First-principles data

| crystal | symmetry | system | functional | result |
|---|---|---|---|---|
| intermetallic TiCo | - | thin film exposing the (001) face, ca. 8 Å thick, outermost cobalt exchanged for aluminum | GGA-PBEsol | density of states within about 0.2 eV of the Fermi level 0.952 states/eV per atom |
| Na₃InCl₆ (sodium indium chloride) | R3 | point defect Hg_Na (site 3 of 3), 1 in every 9 substituted | HSE | theoretical widest gap near the Fermi level 2.170 eV; theoretical gap between filled and empty levels 0.956 eV; net spin moment of the cell 0.995 μB; largest spin moment on one atom 0.466 μB |
| intermetallic Ni₂InGa₂ | - | thin film exposing the (101̄0) face, approximately 11 Å thick, indexed in the unit cell of the ordered structure | HSE | theoretical band gap 0.00 eV |
| (100) ordered Hg₀.₂Zn₀.₈Te surface | I4̄m2 | 8.7 Å thick film | WC | electron affinity 3.53 eV |